Simulation summary

Crystal & Space group & Functional & Mean distance from S to its 3 nearest neighbours [Å] \\
\hline
In$_3$Ga$_3$Se$_2$STe$_3$ & P1 & r2SCAN+D3(BJ) & 2.494 \\
SbGa$_3$Se$_4$S$_2$ & Cm & hybrid DFT (HSE06) & 2.438 \\